ZrY3Sb4 in Cmmm, No. 65
functional: r2SCAN+rVV10
Zr–Sb nearest-neighbor distance: 2.98 Å
Y–Sb nearest-neighbor distance: 3.04 Å

CaMg14Hf in P-6m2
functional: r²SCAN
Mg–Hf nearest-neighbor distance: 3.10 Å
d_NN(Mg–Mg): 3.10 Å
Ca–Mg nearest-neighbor distance: 3.25 Å

Tc2AmO8 in P-3m1, No. 164
functional: r2SCAN+rVV10
Tc–O nearest-neighbor distance: 1.70 Å
Am–O nearest-neighbor distance: 2.34 Å

Ca2Co in I4/mmm
functional: r²SCAN
Ca–Co nearest-neighbor distance: 3.04 Å

Zr2GeSi in P21/m
functional: r²SCAN
Ge–Si nearest-neighbor distance: 2.52 Å
Zr–Si nearest-neighbor distance: 2.73 Å

YbYS3 in Cmcm
functional: r²SCAN
Yb–S nearest-neighbor distance: 2.63 Å
Y–S nearest-neighbor distance: 2.71 Å

PdCuTe4 in P2/m, No. 10
functional: r2SCAN+rVV10
Cu–Te nearest-neighbor distance: 2.61 Å
Pd–Te nearest-neighbor distance: 2.68 Å

Ga2PtIrFe2Ti2 in P-4m2, No. 115
functional: r²SCAN
Ti–Fe nearest-neighbor distance: 2.59 Å
Ti–Ir nearest-neighbor distance: 2.59 Å
Fe–Ga nearest-neighbor distance: 2.61 Å
Pt–Ga nearest-neighbor distance: 2.62 Å

Pd3NiY4 in Pm, No. 6
functional: r²SCAN
Ni–Pd nearest-neighbor distance: 2.78 Å
d_NN(Pd–Pd): 2.87 Å
Y–Pd nearest-neighbor distance: 2.88 Å
Y–Ni nearest-neighbor distance: 2.90 Å

Mo5W6Sc in Immm, No. 71
functional: r²SCAN
W–Mo nearest-neighbor distance: 2.70 Å
Sc–W nearest-neighbor distance: 2.78 Å

CuMnSnS4 in Imma
functional: r²SCAN
Cu–S nearest-neighbor distance: 2.28 Å
Mn–S nearest-neighbor distance: 2.48 Å
Sn–S nearest-neighbor distance: 2.56 Å

TiGaRb2Br6 in P21/c, No. 14
functional: r2SCAN+U+rVV10
Ti–Br nearest-neighbor distance: 2.60 Å
Ga–Br nearest-neighbor distance: 2.98 Å
Rb–Br nearest-neighbor distance: 3.40 Å

La3YAu2 in Pmc21
functional: r²SCAN
La–Au nearest-neighbor distance: 2.98 Å
Y–Au nearest-neighbor distance: 2.99 Å

potassium diselenide (K2Se2) in P-62m, No. 189
functional: r2SCAN+rVV10
d_NN(Se–Se): 2.41 Å
K–Se nearest-neighbor distance: 3.27 Å

Ag2PtBa in R3m, No. 160
functional: r²SCAN
Pt–Ag nearest-neighbor distance: 2.73 Å
d_NN(Ag–Ag): 2.79 Å
Ba–Ag nearest-neighbor distance: 3.12 Å

SnTiNa2F8 in Cmmm, No. 65
functional: r²SCAN
Ti–F nearest-neighbor distance: 1.87 Å
Sn–F nearest-neighbor distance: 2.19 Å
Na–F nearest-neighbor distance: 2.25 Å

Al4Pd2IrSr in R-3m, No. 166
functional: r²SCAN
Ir–Al nearest-neighbor distance: 2.54 Å
Pd–Al nearest-neighbor distance: 2.57 Å
Sr–Al nearest-neighbor distance: 3.34 Å

CaMg3Si4O12 in C2
functional: r²SCAN
Si–O nearest-neighbor distance: 1.59 Å
Mg–O nearest-neighbor distance: 2.01 Å
Ca–O nearest-neighbor distance: 2.28 Å

C12H12CuN2O8 in P-1, No. 2
functional: r2SCAN+rVV10
H–O nearest-neighbor distance: 0.97 Å
H–C nearest-neighbor distance: 1.08 Å
C–O nearest-neighbor distance: 1.24 Å
N–C nearest-neighbor distance: 1.33 Å
Cu–O nearest-neighbor distance: 1.95 Å

ThSr2S4 in Pbam, No. 55
functional: r2SCAN+rVV10
Th–S nearest-neighbor distance: 2.74 Å
Sr–S nearest-neighbor distance: 2.98 Å

GaMg2YGe2 in Pmc21, No. 26
functional: r²SCAN
Ga–Ge nearest-neighbor distance: 2.68 Å
Mg–Ge nearest-neighbor distance: 2.71 Å
Y–Ge nearest-neighbor distance: 2.93 Å

LaIrSi2 in R-3m
functional: r²SCAN
Ir–Si nearest-neighbor distance: 2.45 Å
La–Si nearest-neighbor distance: 3.11 Å

MoTaCN in Imm2, No. 44
functional: r²SCAN
Mo–C nearest-neighbor distance: 2.20 Å
Ta–N nearest-neighbor distance: 2.20 Å

Mn2AtBr3 in P-3m1
functional: r2SCAN+U+rVV10
Mn–Br nearest-neighbor distance: 2.72 Å
Mn–At nearest-neighbor distance: 2.96 Å